Simulation summary

SrMn3(P2O7)2 in P21/c
functional: r2SCAN+U
maximum phonon frequency: 1223 cm-1
frequency of the uppermost LO branch as q → 0: 1223 cm-1
arithmetic mean of the phonon frequencies: 473 cm-1
Debye temperature from the first moment of the phonon density of states: 907 K
largest phonon band gap: 181 cm-1
phonon zero-point energy EZP: 87.9 meV atom⁻¹

ZrSiTe4 in Cmc2_1
functional: r2SCAN+rVV10
maximum phonon frequency: 351 cm-1
frequency of the uppermost LO branch as q → 0: 351 cm-1
arithmetic mean of the phonon frequencies: 145 cm-1
Debye temperature from the first moment of the phonon density of states: 279 K
largest phonon band gap: 38 cm-1
phonon zero-point energy EZP: 27.0 meV atom⁻¹

SmTiO3Cl in C2/m
functional: r2SCAN meta-GGA
maximum phonon frequency: 807 cm-1
frequency of the uppermost LO branch as q → 0: 807 cm-1
arithmetic mean of the phonon frequencies: 317 cm-1
Debye temperature from the first moment of the phonon density of states: 607 K
largest phonon band gap: 0 cm-1
phonon zero-point energy EZP: 58.9 meV atom⁻¹

ZrNb2C2 in Immm
functional: r2SCAN meta-GGA
maximum phonon frequency: 663 cm-1
arithmetic mean of the phonon frequencies: 359 cm-1
Debye temperature from the first moment of the phonon density of states: 689 K
largest phonon band gap: 268 cm-1
phonon zero-point energy EZP: 66.8 meV atom⁻¹
mass-specific isochoric heat capacity at 298 K: 0.316 J/(g K)

Ba2BN2F in Pnma
functional: r2SCAN meta-GGA
maximum phonon frequency: 1746 cm-1
arithmetic mean of the phonon frequencies: 346 cm-1
Debye temperature from the first moment of the phonon density of states: 663 K
largest phonon band gap: 626 cm-1
phonon zero-point energy EZP: 64.3 meV atom⁻¹
mass-specific isochoric heat capacity at 298 K: 0.360 J/(g K)

K2HgSnSe4 in I-42m
functional: r2SCAN+rVV10
maximum phonon frequency: 253 cm-1
frequency of the uppermost LO branch as q → 0: 253 cm-1
arithmetic mean of the phonon frequencies: 116 cm-1
Debye temperature from the first moment of the phonon density of states: 222 K
largest phonon band gap: 31 cm-1
phonon zero-point energy EZP: 21.6 meV atom⁻¹

germanium ditelluride in I-42d
functional: r2SCAN+rVV10
maximum phonon frequency: 257 cm-1
frequency of the uppermost LO branch as q → 0: 242 cm-1
arithmetic mean of the phonon frequencies: 121 cm-1
Debye temperature from the first moment of the phonon density of states: 231 K
largest phonon band gap: 58 cm-1
phonon zero-point energy EZP: 22.4 meV atom⁻¹

Sr5(AsO4)3F in P63/m
functional: r2SCAN meta-GGA
maximum phonon frequency: 877 cm-1
frequency of the uppermost LO branch as q → 0: 877 cm-1
arithmetic mean of the phonon frequencies: 337 cm-1
Debye temperature from the first moment of the phonon density of states: 646 K
largest phonon band gap: 347 cm-1
phonon zero-point energy EZP: 62.7 meV atom⁻¹

Rb2Sn(IO3)6 in R-3
functional: r2SCAN meta-GGA
maximum phonon frequency: 834 cm-1
frequency of the uppermost LO branch as q → 0: 834 cm-1
arithmetic mean of the phonon frequencies: 328 cm-1
Debye temperature from the first moment of the phonon density of states: 629 K
largest phonon band gap: 186 cm-1
phonon zero-point energy EZP: 60.9 meV atom⁻¹

Ba3Ga2Ge4O14 in P321
functional: r2SCAN meta-GGA
maximum phonon frequency: 840 cm-1
arithmetic mean of the phonon frequencies: 363 cm-1
Debye temperature from the first moment of the phonon density of states: 696 K
largest phonon band gap: 126 cm-1
phonon zero-point energy EZP: 67.5 meV atom⁻¹
mass-specific isochoric heat capacity at 298 K: 0.407 J/(g K)

Ti2Pd2GaBi in I-42d
functional: r2SCAN meta-GGA
maximum phonon frequency: 268 cm-1
frequency of the uppermost LO branch as q → 0: 268 cm-1
arithmetic mean of the phonon frequencies: 164 cm-1
Debye temperature from the first moment of the phonon density of states: 315 K
largest phonon band gap: 13 cm-1
phonon zero-point energy EZP: 30.6 meV atom⁻¹

CuAu-ordered GaAlN2 in P-4m2
functional: r2SCAN meta-GGA
maximum phonon frequency: 835 cm-1
frequency of the uppermost LO branch as q → 0: 835 cm-1
arithmetic mean of the phonon frequencies: 476 cm-1
Debye temperature from the first moment of the phonon density of states: 914 K
largest phonon band gap: 70 cm-1
phonon zero-point energy EZP: 88.6 meV atom⁻¹

Bi2Ta6O19 in P63/mcm
functional: r2SCAN meta-GGA
remark: has imaginary modes; may be too low, without LO-TO splitting
maximum phonon frequency: 926 cm-1

α-sodium aluminate
functional: r2SCAN meta-GGA
maximum phonon frequency: 825 cm-1
frequency of the uppermost LO branch as q → 0: 824 cm-1
arithmetic mean of the phonon frequencies: 415 cm-1
Debye temperature from the first moment of the phonon density of states: 796 K
largest phonon band gap: 0 cm-1
phonon zero-point energy EZP: 77.2 meV atom⁻¹

gamma-nickel
functional: r2SCAN meta-GGA
maximum phonon frequency: 304 cm-1
arithmetic mean of the phonon frequencies: 209 cm-1
Debye temperature from the first moment of the phonon density of states: 401 K
largest phonon band gap: 0 cm-1
phonon zero-point energy EZP: 38.8 meV atom⁻¹
mass-specific isochoric heat capacity at 298 K: 0.389 J/(g K)
experiment: Debye temperature = 390 K (fcc)

YPtGa in Pnma
functional: r2SCAN meta-GGA
maximum phonon frequency: 215 cm-1
arithmetic mean of the phonon frequencies: 128 cm-1
Debye temperature from the first moment of the phonon density of states: 246 K
largest phonon band gap: 0 cm-1
phonon zero-point energy EZP: 23.8 meV atom⁻¹
mass-specific isochoric heat capacity at 298 K: 0.204 J/(g K)

FeIn2AlO6 in R3
functional: r2SCAN+U
maximum phonon frequency: 678 cm-1
frequency of the uppermost LO branch as q → 0: 671 cm-1
arithmetic mean of the phonon frequencies: 371 cm-1
Debye temperature from the first moment of the phonon density of states: 712 K
largest phonon band gap: 20 cm-1
phonon zero-point energy EZP: 69.0 meV atom⁻¹

CoMnP2O7 in P1
functional: r2SCAN+U
maximum phonon frequency: 1219 cm-1
frequency of the uppermost LO branch as q → 0: 1208 cm-1
arithmetic mean of the phonon frequencies: 479 cm-1
Debye temperature from the first moment of the phonon density of states: 920 K
largest phonon band gap: 207 cm-1
phonon zero-point energy EZP: 89.2 meV atom⁻¹

Sc4GeTe3 in Cmmm
functional: r2SCAN meta-GGA
maximum phonon frequency: 236 cm-1
arithmetic mean of the phonon frequencies: 149 cm-1
Debye temperature from the first moment of the phonon density of states: 285 K
largest phonon band gap: 0 cm-1
phonon zero-point energy EZP: 27.6 meV atom⁻¹
mass-specific isochoric heat capacity at 298 K: 0.299 J/(g K)

CuGeAsSe in R3m
functional: r2SCAN meta-GGA
remark: may be too low, without LO-TO splitting
maximum phonon frequency: 295 cm-1

ScNiSi in Pnma
functional: r2SCAN meta-GGA
maximum phonon frequency: 397 cm-1
arithmetic mean of the phonon frequencies: 230 cm-1
Debye temperature from the first moment of the phonon density of states: 441 K
largest phonon band gap: 25 cm-1
phonon zero-point energy EZP: 42.8 meV atom⁻¹
mass-specific isochoric heat capacity at 298 K: 0.508 J/(g K)

Ba3SeS2 in Immm
functional: r2SCAN+rVV10
maximum phonon frequency: 242 cm-1
frequency of the uppermost LO branch as q → 0: 242 cm-1
arithmetic mean of the phonon frequencies: 121 cm-1
Debye temperature from the first moment of the phonon density of states: 232 K
largest phonon band gap: 0 cm-1
phonon zero-point energy EZP: 22.5 meV atom⁻¹

Sr2AgCuO4 in P4/mmm
functional: r2SCAN meta-GGA
remark: may be too low, without LO-TO splitting
maximum phonon frequency: 552 cm-1

LiLa4CuO8 in Cmmm
functional: r2SCAN meta-GGA
maximum phonon frequency: 742 cm-1
frequency of the uppermost LO branch as q → 0: 733 cm-1
arithmetic mean of the phonon frequencies: 290 cm-1
Debye temperature from the first moment of the phonon density of states: 556 K
largest phonon band gap: 0 cm-1
phonon zero-point energy EZP: 53.9 meV atom⁻¹

Ti5AlSb2 in I4/mcm
functional: r2SCAN meta-GGA
maximum phonon frequency: 442 cm-1
arithmetic mean of the phonon frequencies: 206 cm-1
Debye temperature from the first moment of the phonon density of states: 395 K
largest phonon band gap: 0 cm-1
phonon zero-point energy EZP: 38.3 meV atom⁻¹
mass-specific isochoric heat capacity at 298 K: 0.357 J/(g K)

Bi2GeTe4 in R-3m
functional: r2SCAN+rVV10
maximum phonon frequency: 155 cm-1
frequency of the uppermost LO branch as q → 0: 155 cm-1
arithmetic mean of the phonon frequencies: 84 cm-1
Debye temperature from the first moment of the phonon density of states: 162 K
largest phonon band gap: 0 cm-1
phonon zero-point energy EZP: 15.7 meV atom⁻¹

Cu3NiF6 in P-1
functional: r2SCAN+U
remark: may be too low, without LO-TO splitting
maximum phonon frequency: 514 cm-1

ZnInAlTeSe3 in P1
functional: r2SCAN+rVV10
maximum phonon frequency: 373 cm-1
frequency of the uppermost LO branch as q → 0: 373 cm-1
arithmetic mean of the phonon frequencies: 159 cm-1
Debye temperature from the first moment of the phonon density of states: 306 K
largest phonon band gap: 99 cm-1
phonon zero-point energy EZP: 29.7 meV atom⁻¹

BaSiTeO6 in P312
functional: r2SCAN meta-GGA
maximum phonon frequency: 815 cm-1
frequency of the uppermost LO branch as q → 0: 815 cm-1
arithmetic mean of the phonon frequencies: 425 cm-1
Debye temperature from the first moment of the phonon density of states: 815 K
largest phonon band gap: 32 cm-1
phonon zero-point energy EZP: 79.0 meV atom⁻¹

Ca4CoO6 in R-3c
functional: r2SCAN+U
maximum phonon frequency: 611 cm-1
frequency of the uppermost LO branch as q → 0: 611 cm-1
arithmetic mean of the phonon frequencies: 330 cm-1
Debye temperature from the first moment of the phonon density of states: 632 K
largest phonon band gap: 0 cm-1
phonon zero-point energy EZP: 61.3 meV atom⁻¹

stenonite (Sr2Al(CO3)F5)
functional: r2SCAN meta-GGA
maximum phonon frequency: 1543 cm-1
frequency of the uppermost LO branch as q → 0: 1543 cm-1
arithmetic mean of the phonon frequencies: 405 cm-1
Debye temperature from the first moment of the phonon density of states: 777 K
largest phonon band gap: 319 cm-1
phonon zero-point energy EZP: 75.3 meV atom⁻¹

Ba2CrWO6 in I4/mmm
functional: r2SCAN+U
maximum phonon frequency: 804 cm-1
arithmetic mean of the phonon frequencies: 303 cm-1
Debye temperature from the first moment of the phonon density of states: 581 K
largest phonon band gap: 73 cm-1
phonon zero-point energy EZP: 56.3 meV atom⁻¹
mass-specific isochoric heat capacity at 298 K: 0.334 J/(g K)